Calculated properties

Within DFT-PBEsol, interstitial S at the 1/2⟨110⟩ edge dislocation in Ag (Fm-3m) (Burgers vector 1/2⟨110⟩, line along ⟨112⟩, glide plane (111), one defect per 9.9 Å of line) is found to have a distance from S to its nearest atom (at the core) of 2.37 Å, a Löwdin charge of S (at the core) of -0.72 e, a distance of its best site from the core's centre of 4.8 Å and an excess Voronoi volume of its best site in the clean core of 4.3 %.
Within DFT-r2SCAN, S on Zn's site at the perfect screw dislocation in ZnS (F-43m) (Burgers vector 1/2⟨110⟩, line along ⟨110⟩, core structure: shuffle set, in the middle of a six-membered ring, one defect per 15.2 Å of line) is found to have a distance from S to its nearest atom (at the core, charge -2) of 2.10 Å, a Löwdin charge of S (at the core, charge -2) of -0.45 e, a distance of its best site from the core's centre (charge -2) of 1.9 Å and an excess Voronoi volume of its best site in the clean core (charge -2) of 0.8 %.